When Fe$_{2}$TeO$_{6}$ (iron(III) tellurate) (P4$_{2}$/mnm) is calculated with r2SCAN+U, the first-order pressure coefficient of the electronic gap is 18.8 meV/GPa, the calculated V(dE_g/dV) is -3.77 eV, the calculated logarithmic volume derivative of the minimum direct bandgap is -2.89 eV, the fractional change in magnetic moment per fractional change in volume is 0.09 and the incompressibility K is 201 GPa.